Calculated properties

orthorhombic sodium bismuth fluoride in Pmn21, no. 31 / DFT-HSE06 / total magnetic moment per atom 0.0 μB per atom
trigonal AlLaMgSi2 in P3m1, no. 156 / DFT-r2SCAN / calculated density 3.53 g/cm3 / decomposition energy ΔE_d (compound minus competing phases) 49 meV atom⁻¹ / E_coh per atom 4.17 eV atom⁻¹ / Fermi-level density of states 0.09 per eV per atom
orthorhombic As3Mo2Ni4 in Amm2, no. 38, NSP calculation / DFT-PBE / average volume per atom 13 A^3/atom
monoclinic Ba2CoO6Sb in C2/c, no. 15 / PBE+U / average volume per atom 14 A^3/atom
tetragonal AgLuS2 in I41md, no. 109 / r2SCAN+rVV10 / average volume per atom 21 A^3/atom
P2S2I4 in C2/m / optB86b-vdW / average volume per atom 34 A^3/atom
VTcI6 in Cc / r2SCAN+rVV10 / total magnetic moment per atom 0.0 μB per atom
monoclinic GeMgO6Y2 in P21/c, no. 14, NSP calculation / DFT-PBE / computed band gap 3.0 eV
monoclinic BaSe6SrTi2 in C2, no. 5 / DFT-r2SCAN / total magnetic moment per atom 0.0 μB per atom
monoclinic F3KOV in Cm, no. 8 / r2SCAN+rVV10 / calculated density 3.06 g/cm3 / decomposition energy ΔE_d (compound minus competing phases) 45 meV atom⁻¹ / E_coh per atom 4.98 eV atom⁻¹
triclinic Al3BO6 in P-1, no. 2 / DFT-r2SCAN / average volume per atom 8 A^3/atom
trigonal manganese selenide in P-3m1, no. 164 / DFT-r2SCAN / formation energy -0.9 eV atom⁻¹; vs measured: MnSe (α, Fm-3m): formation enthalpy = -177.9 kJ/mol (298.15 K, evaluated from high-temperature and solubility data)
hexagonal BBaO4Y in P-6, no. 174, start: r²SCAN / GW (G0W0@r2SCAN) / computed band gap 6.1 eV
TlF in R-3c / optB86b-vdW / formation energy -1.7 eV atom⁻¹; vs measured: TlF (Pbcm): formation enthalpy = -1.67 eV/atom
monoclinic Cl7NaNiTi in C2/m, no. 12 / DFT-PBE / total magnetic moment per atom 0.1 μB per atom
triclinic As3Cl2NaO4 in P1, no. 1 / r2SCANh / computed minimum vertical gap between the valence and conduction bands 4.65 eV / calculated density 3.09 g/cm3 / decomposition energy ΔE_d (compound minus competing phases) 67 meV atom⁻¹
GdCoB4 in Pbam / DFT-r2SCAN (remark: the magnetic order is undecided) / total magnetic moment per atom 0.2 μB per atom
tetragonal MnSnTe4Tl2 in I-42m, no. 121 / r2SCAN+rVV10 / shear modulus G 15 GPa / Young's modulus of elasticity 37 GPa
orthorhombic lithium cuprate in Immm, no. 71 / r2SCAN+rVV10 / bulk modulus B_0 104 GPa
antiperovskite CSc3Tl / DFT-r2SCAN / computed band gap 0.0 eV
C15 CeNi2 / DFT-r2SCAN / formation energy -0.3 eV atom⁻¹
cubic F6NaRbSi in F-43m, no. 216 / DFT-PBE / calculated density 2.96 g/cm3 / decomposition energy ΔE_d (compound minus competing phases) 33 meV atom⁻¹ / E_coh per atom 4.57 eV atom⁻¹
tetragonal Cs2H4Pt in P42/mnm, no. 136 / DFT-HSE06 / computed minimum vertical gap between the valence and conduction bands 4.43 eV
tetragonal CaN3OY3 in P4/mmm, no. 123 / DFT-HSE06 / computed minimum vertical gap between the valence and conduction bands 1.35 eV